crystal & case & method & remark & log10 of the uptake rate on Ru(0001) over that on Al2O3 (150 °C) & log10 of the uptake rate on Ru(0001) over that on Al2O3 (250 °C) & log10 of the uptake rate on Ru(0001) over that on Al2O3 (350 °C) \\
\hline
Ru(0001) (clean) vs. a-Al$_2$O$_3$ (7.2 OH nm⁻²) & initial uptake of dicarbonyl(cyclopentadienyl)(ethyl)ruthenium with no inhibitor, under 10 Pa of precursor & transition-state theory on r2SCAN+rVV10 (no better than guessing on published processes) & this method missed its lab check on sticking probabilities; first steps on ideal surfaces, not a film's selectivity; one patch of a glass that a learned potential made; the slab has a lower form; this approach missed its lab check on selectivity; uptake on Al2O3 may be too high; uptake on Ru(0001) may be too high & 9.0 & 8.4 & 8.0 \\